LiCu2AsS4 [I-42m], temperature: 300 / Boltzmann equation in PET-MAD, on a structure that the potential relaxed and DFT didn't / ratio of coherences' conductivity κ_C to total lattice thermal conductivity at 300 K (Boltzmann equation, machine-learned force field): 2.53 % / 4ph share of the total scattering rate of heat-carrying phonons at 300 K (phonon BTE with an ML potential): 16.0 % / phonon mean-free-path at a normalised accumulated thermal conductivity of 0.5 at 300 K (Peierls–Boltzmann equation, ML interatomic potential): 117.0 nm / lattice thermal conductivity κ_a at 300 K (Boltzmann transport, ML potential): 5.73 W m-1 K-1 / lattice thermal conductivity κ_b at 300 K from BTE calculations with an ML potential: 5.73 W m-1 K-1 / lattice contribution to the c-axis thermal conductivity at 300 K from Boltzmann transport theory with a machine learning potential (MLP): 6.54 W m-1 K-1
sulvanite-type copper tantalum sulfide, temperature: 300 / Boltzmann equation in PET-MAD, on a structure that the potential relaxed and DFT didn't / ratio of coherences' conductivity κ_C to total lattice thermal conductivity at 300 K (Boltzmann equation, machine-learned force field): 2.56 % / 4ph share of the total scattering rate of heat-carrying phonons at 300 K (phonon BTE with an ML potential): 12.2 % / phonon mean-free-path at a normalised accumulated thermal conductivity of 0.5 at 300 K (Peierls–Boltzmann equation, ML interatomic potential): 68.3 nm / lattice thermal conductivity κ_a at 300 K (Boltzmann transport, ML potential): 4.21 W m-1 K-1 / lattice thermal conductivity κ_b at 300 K from BTE calculations with an ML potential: 4.21 W m-1 K-1 / lattice contribution to the c-axis thermal conductivity at 300 K from Boltzmann transport theory with a machine learning potential (MLP): 4.21 W m-1 K-1
NaGeHP2O8 [Pc], temperature: 300 / Boltzmann equation in PET-MAD, on a structure that the potential relaxed and DFT didn't / ratio of coherences' conductivity κ_C to total lattice thermal conductivity at 300 K (Boltzmann equation, machine-learned force field): 12.00 % / 4ph share of the total scattering rate of heat-carrying phonons at 300 K (phonon BTE with an ML potential): 12.0 % / phonon mean-free-path at a normalised accumulated thermal conductivity of 0.5 at 300 K (Peierls–Boltzmann equation, ML interatomic potential): 22.4 nm / lattice thermal conductivity κ_a at 300 K (Boltzmann transport, ML potential): 5.33 W m-1 K-1 / lattice thermal conductivity κ_b at 300 K from BTE calculations with an ML potential: 2.85 W m-1 K-1 / lattice contribution to the c-axis thermal conductivity at 300 K from Boltzmann transport theory with a machine learning potential (MLP): 3.56 W m-1 K-1
Cd2Ta2O7 (cadmium pyrotantalate) [Fd-3m, cubic], temperature: 300 / Boltzmann equation in PET-MAD, on a structure that the potential relaxed and DFT didn't / ratio of coherences' conductivity κ_C to total lattice thermal conductivity at 300 K (Boltzmann equation, machine-learned force field): 33.82 % / 4ph share of the total scattering rate of heat-carrying phonons at 300 K (phonon BTE with an ML potential): 20.5 % / phonon mean-free-path at a normalised accumulated thermal conductivity of 0.5 at 300 K (Peierls–Boltzmann equation, ML interatomic potential): 3.5 nm / lattice thermal conductivity κ_a at 300 K (Boltzmann transport, ML potential): 2.50 W m-1 K-1 / lattice thermal conductivity κ_b at 300 K from BTE calculations with an ML potential: 2.50 W m-1 K-1 / lattice contribution to the c-axis thermal conductivity at 300 K from Boltzmann transport theory with a machine learning potential (MLP): 2.50 W m-1 K-1
AlN (aluminium nitride) [P6_3mc, hexagonal], temperature: 300, grain: 20 / Boltzmann equation in PET-OMAD, on a structure that the potential relaxed and DFT didn't / ratio of coherences' conductivity κ_C to total lattice thermal conductivity at 300 K (Boltzmann equation, machine-learned force field): 0.05 % / 4ph share of the total scattering rate of heat-carrying phonons at 300 K (phonon BTE with an ML potential): 2.9 % / phonon mean-free-path at a normalised accumulated thermal conductivity of 0.5 at 300 K (Peierls–Boltzmann equation, ML interatomic potential): 286.1 nm / lattice thermal conductivity κ_a at 300 K (Boltzmann transport, ML potential): 326.75 W m-1 K-1 / lattice thermal conductivity κ_b at 300 K from BTE calculations with an ML potential: 326.75 W m-1 K-1 / lattice contribution to the c-axis thermal conductivity at 300 K from Boltzmann transport theory with a machine learning potential (MLP): 299.69 W m-1 K-1; vs experiment: AlN (phase not stated): thermal conductivity 173.2 W/(m K) (ceramic, sintered at 5 GPa, then annealed at 5 GPa, 970 C, 2 h; contains grain-boundary phase; density 3.318 g/cm3); AlN (wurtzite, P63mc): thermal conductivity 260 W/(m K)
MgGeTeO6 [P312, trigonal], temperature: 300 / Boltzmann equation in PET-MAD, on a structure that the potential relaxed and DFT didn't / ratio of coherences' conductivity κ_C to total lattice thermal conductivity at 300 K (Boltzmann equation, machine-learned force field): 2.10 % / 4ph share of the total scattering rate of heat-carrying phonons at 300 K (phonon BTE with an ML potential): 3.5 % / phonon mean-free-path at a normalised accumulated thermal conductivity of 0.5 at 300 K (Peierls–Boltzmann equation, ML interatomic potential): 48.0 nm / lattice thermal conductivity κ_a at 300 K (Boltzmann transport, ML potential): 15.23 W m-1 K-1 / lattice thermal conductivity κ_b at 300 K from BTE calculations with an ML potential: 15.23 W m-1 K-1 / lattice contribution to the c-axis thermal conductivity at 300 K from Boltzmann transport theory with a machine learning potential (MLP): 6.70 W m-1 K-1
Cd5Te4S [R3m, rhombohedral], temperature: 300 / Boltzmann equation in PET-MAD, on a structure that the potential relaxed and DFT didn't / ratio of coherences' conductivity κ_C to total lattice thermal conductivity at 300 K (Boltzmann equation, machine-learned force field): 5.00 % / 4ph share of the total scattering rate of heat-carrying phonons at 300 K (phonon BTE with an ML potential): 30.0 % / phonon mean-free-path at a normalised accumulated thermal conductivity of 0.5 at 300 K (Peierls–Boltzmann equation, ML interatomic potential): 100.5 nm / lattice thermal conductivity κ_a at 300 K (Boltzmann transport, ML potential): 2.72 W m-1 K-1 / lattice thermal conductivity κ_b at 300 K from BTE calculations with an ML potential: 2.72 W m-1 K-1 / lattice contribution to the c-axis thermal conductivity at 300 K from Boltzmann transport theory with a machine learning potential (MLP): 3.07 W m-1 K-1
Zn2SiS4 [I-42m, tetragonal], temperature: 300 / Boltzmann equation in PET-MAD, on a structure that the potential relaxed and DFT didn't / ratio of coherences' conductivity κ_C to total lattice thermal conductivity at 300 K (Boltzmann equation, machine-learned force field): 0.70 % / 4ph share of the total scattering rate of heat-carrying phonons at 300 K (phonon BTE with an ML potential): 9.3 % / phonon mean-free-path at a normalised accumulated thermal conductivity of 0.5 at 300 K (Peierls–Boltzmann equation, ML interatomic potential): 156.1 nm / lattice thermal conductivity κ_a at 300 K (Boltzmann transport, ML potential): 11.21 W m-1 K-1 / lattice thermal conductivity κ_b at 300 K from BTE calculations with an ML potential: 11.21 W m-1 K-1 / lattice contribution to the c-axis thermal conductivity at 300 K from Boltzmann transport theory with a machine learning potential (MLP): 15.54 W m-1 K-1
hexagonal perovskite Ba5Ta4O15, temperature: 300 / Boltzmann equation in PET-MAD, on a structure that the potential relaxed and DFT didn't / ratio of coherences' conductivity κ_C to total lattice thermal conductivity at 300 K (Boltzmann equation, machine-learned force field): 12.48 % / 4ph share of the total scattering rate of heat-carrying phonons at 300 K (phonon BTE with an ML potential): 5.3 % / phonon mean-free-path at a normalised accumulated thermal conductivity of 0.5 at 300 K (Peierls–Boltzmann equation, ML interatomic potential): 17.5 nm / lattice thermal conductivity κ_a at 300 K (Boltzmann transport, ML potential): 4.25 W m-1 K-1 / lattice thermal conductivity κ_b at 300 K from BTE calculations with an ML potential: 4.25 W m-1 K-1 / lattice contribution to the c-axis thermal conductivity at 300 K from Boltzmann transport theory with a machine learning potential (MLP): 2.31 W m-1 K-1
Sr2GaGeN [P2_1/m, monoclinic], temperature: 300 / Boltzmann equation in PET-MAD, on a structure that the potential relaxed and DFT didn't / ratio of coherences' conductivity κ_C to total lattice thermal conductivity at 300 K (Boltzmann equation, machine-learned force field): 3.22 % / 4ph share of the total scattering rate of heat-carrying phonons at 300 K (phonon BTE with an ML potential): 8.8 % / phonon mean-free-path at a normalised accumulated thermal conductivity of 0.5 at 300 K (Peierls–Boltzmann equation, ML interatomic potential): 26.7 nm / lattice thermal conductivity κ_a at 300 K (Boltzmann transport, ML potential): 3.07 W m-1 K-1 / lattice thermal conductivity κ_b at 300 K from BTE calculations with an ML potential: 5.26 W m-1 K-1 / lattice contribution to the c-axis thermal conductivity at 300 K from Boltzmann transport theory with a machine learning potential (MLP): 2.21 W m-1 K-1
LuYO2(O2) [Cm, monoclinic], temperature: 300 / Boltzmann equation in PET-MAD, on a structure that the potential relaxed and DFT didn't / ratio of coherences' conductivity κ_C to total lattice thermal conductivity at 300 K (Boltzmann equation, machine-learned force field): 1.29 % / 4ph share of the total scattering rate of heat-carrying phonons at 300 K (phonon BTE with an ML potential): 3.2 % / phonon mean-free-path at a normalised accumulated thermal conductivity of 0.5 at 300 K (Peierls–Boltzmann equation, ML interatomic potential): 38.0 nm / lattice thermal conductivity κ_a at 300 K (Boltzmann transport, ML potential): 14.33 W m-1 K-1 / lattice thermal conductivity κ_b at 300 K from BTE calculations with an ML potential: 13.73 W m-1 K-1 / lattice contribution to the c-axis thermal conductivity at 300 K from Boltzmann transport theory with a machine learning potential (MLP): 9.92 W m-1 K-1
AgIn3P2Te2 [P-4m2, tetragonal], temperature: 300 / Boltzmann equation in PET-MAD, on a structure that the potential relaxed and DFT didn't / ratio of coherences' conductivity κ_C to total lattice thermal conductivity at 300 K (Boltzmann equation, machine-learned force field): 2.97 % / 4ph share of the total scattering rate of heat-carrying phonons at 300 K (phonon BTE with an ML potential): 23.1 % / phonon mean-free-path at a normalised accumulated thermal conductivity of 0.5 at 300 K (Peierls–Boltzmann equation, ML interatomic potential): 21.3 nm / lattice thermal conductivity κ_a at 300 K (Boltzmann transport, ML potential): 2.81 W m-1 K-1 / lattice thermal conductivity κ_b at 300 K from BTE calculations with an ML potential: 2.81 W m-1 K-1 / lattice contribution to the c-axis thermal conductivity at 300 K from Boltzmann transport theory with a machine learning potential (MLP): 1.40 W m-1 K-1
Zn2SiSe4 [I-4, tetragonal], temperature: 300 / Boltzmann equation in PET-MAD, on a structure that the potential relaxed and DFT didn't / ratio of coherences' conductivity κ_C to total lattice thermal conductivity at 300 K (Boltzmann equation, machine-learned force field): 0.86 % / 4ph share of the total scattering rate of heat-carrying phonons at 300 K (phonon BTE with an ML potential): 6.2 % / phonon mean-free-path at a normalised accumulated thermal conductivity of 0.5 at 300 K (Peierls–Boltzmann equation, ML interatomic potential): 91.1 nm / lattice thermal conductivity κ_a at 300 K (Boltzmann transport, ML potential): 7.75 W m-1 K-1 / lattice thermal conductivity κ_b at 300 K from BTE calculations with an ML potential: 7.75 W m-1 K-1 / lattice contribution to the c-axis thermal conductivity at 300 K from Boltzmann transport theory with a machine learning potential (MLP): 6.38 W m-1 K-1
LaSeF (lanthanum fluoroselenide) [P6_3/mmc, hexagonal], temperature: 300 / Boltzmann equation in PET-MAD, on a structure that the potential relaxed and DFT didn't / ratio of coherences' conductivity κ_C to total lattice thermal conductivity at 300 K (Boltzmann equation, machine-learned force field): 2.13 % / 4ph share of the total scattering rate of heat-carrying phonons at 300 K (phonon BTE with an ML potential): 16.3 % / phonon mean-free-path at a normalised accumulated thermal conductivity of 0.5 at 300 K (Peierls–Boltzmann equation, ML interatomic potential): 14.7 nm / lattice thermal conductivity κ_a at 300 K (Boltzmann transport, ML potential): 4.38 W m-1 K-1 / lattice thermal conductivity κ_b at 300 K from BTE calculations with an ML potential: 4.38 W m-1 K-1 / lattice contribution to the c-axis thermal conductivity at 300 K from Boltzmann transport theory with a machine learning potential (MLP): 3.74 W m-1 K-1
LaCuOS [P4/nmm], temperature: 300 / Boltzmann equation in PET-MAD, on a structure that the potential relaxed and DFT didn't / ratio of coherences' conductivity κ_C to total lattice thermal conductivity at 300 K (Boltzmann equation, machine-learned force field): 4.84 % / 4ph share of the total scattering rate of heat-carrying phonons at 300 K (phonon BTE with an ML potential): 13.9 % / phonon mean-free-path at a normalised accumulated thermal conductivity of 0.5 at 300 K (Peierls–Boltzmann equation, ML interatomic potential): 6.2 nm / lattice thermal conductivity κ_a at 300 K (Boltzmann transport, ML potential): 4.71 W m-1 K-1 / lattice thermal conductivity κ_b at 300 K from BTE calculations with an ML potential: 4.71 W m-1 K-1 / lattice contribution to the c-axis thermal conductivity at 300 K from Boltzmann transport theory with a machine learning potential (MLP): 1.11 W m-1 K-1
RbAgPS3 [C2/m, monoclinic], temperature: 300 / Boltzmann equation in PET-MAD, on a structure that the potential relaxed and DFT didn't / ratio of coherences' conductivity κ_C to total lattice thermal conductivity at 300 K (Boltzmann equation, machine-learned force field): 20.23 % / 4ph share of the total scattering rate of heat-carrying phonons at 300 K (phonon BTE with an ML potential): 19.2 % / phonon mean-free-path at a normalised accumulated thermal conductivity of 0.5 at 300 K (Peierls–Boltzmann equation, ML interatomic potential): 6.2 nm / lattice thermal conductivity κ_a at 300 K (Boltzmann transport, ML potential): 0.42 W m-1 K-1 / lattice thermal conductivity κ_b at 300 K from BTE calculations with an ML potential: 0.53 W m-1 K-1 / lattice contribution to the c-axis thermal conductivity at 300 K from Boltzmann transport theory with a machine learning potential (MLP): 1.03 W m-1 K-1
chalcopyrite magnesium silicon arsenide, temperature: 300 / Boltzmann equation in PET-MAD, on a structure that the potential relaxed and DFT didn't / ratio of coherences' conductivity κ_C to total lattice thermal conductivity at 300 K (Boltzmann equation, machine-learned force field): 0.55 % / 4ph share of the total scattering rate of heat-carrying phonons at 300 K (phonon BTE with an ML potential): 10.7 % / phonon mean-free-path at a normalised accumulated thermal conductivity of 0.5 at 300 K (Peierls–Boltzmann equation, ML interatomic potential): 252.3 nm / lattice thermal conductivity κ_a at 300 K (Boltzmann transport, ML potential): 25.33 W m-1 K-1 / lattice thermal conductivity κ_b at 300 K from BTE calculations with an ML potential: 25.33 W m-1 K-1 / lattice contribution to the c-axis thermal conductivity at 300 K from Boltzmann transport theory with a machine learning potential (MLP): 25.62 W m-1 K-1
CaMgSi2O6 [C2/c], temperature: 300 / Boltzmann equation in PET-OMat, on a structure that the potential relaxed and DFT didn't / ratio of coherences' conductivity κ_C to total lattice thermal conductivity at 300 K (Boltzmann equation, machine-learned force field): 9.23 % / 4ph share of the total scattering rate of heat-carrying phonons at 300 K (phonon BTE with an ML potential): 5.8 % / phonon mean-free-path at a normalised accumulated thermal conductivity of 0.5 at 300 K (Peierls–Boltzmann equation, ML interatomic potential): 16.3 nm / lattice thermal conductivity κ_a at 300 K (Boltzmann transport, ML potential): 4.73 W m-1 K-1 / lattice thermal conductivity κ_b at 300 K from BTE calculations with an ML potential: 4.56 W m-1 K-1 / lattice contribution to the c-axis thermal conductivity at 300 K from Boltzmann transport theory with a machine learning potential (MLP): 8.56 W m-1 K-1; vs experiment: thermal conductivity 4.95 W/(m K) (diopside, 298 K), thermal conductivity 4.27 W/(m K) (diopside, polycrystal, 293 K, natural aggregate, density 3.24 g/cm3)
Mg2ZnP2 [P3m1], temperature: 300 / Boltzmann equation in PET-MAD, on a structure that the potential relaxed and DFT didn't / ratio of coherences' conductivity κ_C to total lattice thermal conductivity at 300 K (Boltzmann equation, machine-learned force field): 9.55 % / 4ph share of the total scattering rate of heat-carrying phonons at 300 K (phonon BTE with an ML potential): 10.4 % / phonon mean-free-path at a normalised accumulated thermal conductivity of 0.5 at 300 K (Peierls–Boltzmann equation, ML interatomic potential): 12.7 nm / lattice thermal conductivity κ_a at 300 K (Boltzmann transport, ML potential): 2.48 W m-1 K-1 / lattice thermal conductivity κ_b at 300 K from BTE calculations with an ML potential: 2.48 W m-1 K-1 / lattice contribution to the c-axis thermal conductivity at 300 K from Boltzmann transport theory with a machine learning potential (MLP): 1.60 W m-1 K-1
NaTe2IO8 [C2/c, monoclinic], temperature: 300 / Boltzmann equation in PET-MAD, on a structure that the potential relaxed and DFT didn't / ratio of coherences' conductivity κ_C to total lattice thermal conductivity at 300 K (Boltzmann equation, machine-learned force field): 13.86 % / 4ph share of the total scattering rate of heat-carrying phonons at 300 K (phonon BTE with an ML potential): 7.8 % / phonon mean-free-path at a normalised accumulated thermal conductivity of 0.5 at 300 K (Peierls–Boltzmann equation, ML interatomic potential): 17.9 nm / lattice thermal conductivity κ_a at 300 K (Boltzmann transport, ML potential): 3.06 W m-1 K-1 / lattice thermal conductivity κ_b at 300 K from BTE calculations with an ML potential: 1.48 W m-1 K-1 / lattice contribution to the c-axis thermal conductivity at 300 K from Boltzmann transport theory with a machine learning potential (MLP): 3.08 W m-1 K-1
ScGaO3 [C2/m, monoclinic], temperature: 300 / Boltzmann equation in PET-MAD, on a structure that the potential relaxed and DFT didn't / ratio of coherences' conductivity κ_C to total lattice thermal conductivity at 300 K (Boltzmann equation, machine-learned force field): 1.55 % / 4ph share of the total scattering rate of heat-carrying phonons at 300 K (phonon BTE with an ML potential): 4.5 % / phonon mean-free-path at a normalised accumulated thermal conductivity of 0.5 at 300 K (Peierls–Boltzmann equation, ML interatomic potential): 52.2 nm / lattice thermal conductivity κ_a at 300 K (Boltzmann transport, ML potential): 14.70 W m-1 K-1 / lattice thermal conductivity κ_b at 300 K from BTE calculations with an ML potential: 28.57 W m-1 K-1 / lattice contribution to the c-axis thermal conductivity at 300 K from Boltzmann transport theory with a machine learning potential (MLP): 16.89 W m-1 K-1
Ag2GaAlO4 [P-3m1], temperature: 300 / Boltzmann equation in PET-MAD, on a structure that the potential relaxed and DFT didn't / ratio of coherences' conductivity κ_C to total lattice thermal conductivity at 300 K (Boltzmann equation, machine-learned force field): 1.13 % / 4ph share of the total scattering rate of heat-carrying phonons at 300 K (phonon BTE with an ML potential): 9.8 % / phonon mean-free-path at a normalised accumulated thermal conductivity of 0.5 at 300 K (Peierls–Boltzmann equation, ML interatomic potential): 51.7 nm / lattice thermal conductivity κ_a at 300 K (Boltzmann transport, ML potential): 30.37 W m-1 K-1 / lattice thermal conductivity κ_b at 300 K from BTE calculations with an ML potential: 30.37 W m-1 K-1 / lattice contribution to the c-axis thermal conductivity at 300 K from Boltzmann transport theory with a machine learning potential (MLP): 27.94 W m-1 K-1
GaPSe2S2 [P2_1/c, monoclinic], temperature: 300 / Boltzmann equation in PET-MAD, on a structure that the potential relaxed and DFT didn't / ratio of coherences' conductivity κ_C to total lattice thermal conductivity at 300 K (Boltzmann equation, machine-learned force field): 7.13 % / 4ph share of the total scattering rate of heat-carrying phonons at 300 K (phonon BTE with an ML potential): 11.8 % / phonon mean-free-path at a normalised accumulated thermal conductivity of 0.5 at 300 K (Peierls–Boltzmann equation, ML interatomic potential): 19.1 nm / lattice thermal conductivity κ_a at 300 K (Boltzmann transport, ML potential): 1.69 W m-1 K-1 / lattice thermal conductivity κ_b at 300 K from BTE calculations with an ML potential: 1.06 W m-1 K-1 / lattice contribution to the c-axis thermal conductivity at 300 K from Boltzmann transport theory with a machine learning potential (MLP): 3.09 W m-1 K-1
CdGa2Te4 (cadmium gallium telluride) [I-4, tetragonal], temperature: 300 / Boltzmann equation in PET-MAD, on a structure that the potential relaxed and DFT didn't / ratio of coherences' conductivity κ_C to total lattice thermal conductivity at 300 K (Boltzmann equation, machine-learned force field): 0.98 % / 4ph share of the total scattering rate of heat-carrying phonons at 300 K (phonon BTE with an ML potential): 9.6 % / phonon mean-free-path at a normalised accumulated thermal conductivity of 0.5 at 300 K (Peierls–Boltzmann equation, ML interatomic potential): 89.9 nm / lattice thermal conductivity κ_a at 300 K (Boltzmann transport, ML potential): 3.41 W m-1 K-1 / lattice thermal conductivity κ_b at 300 K from BTE calculations with an ML potential: 3.41 W m-1 K-1 / lattice contribution to the c-axis thermal conductivity at 300 K from Boltzmann transport theory with a machine learning potential (MLP): 4.13 W m-1 K-1